Benchmark for TbNi2Al3 (P6/mmm)

Lattice constant c. Calculations give 4.073 Å with PBE. Experiment gives 3.972 Å (HoNi2.6Ga2.4 type).

Lattice constant a. Calculations give 9.026 Å with PBE. Experiment gives 8.93 Å (HoNi2.6Ga2.4 type).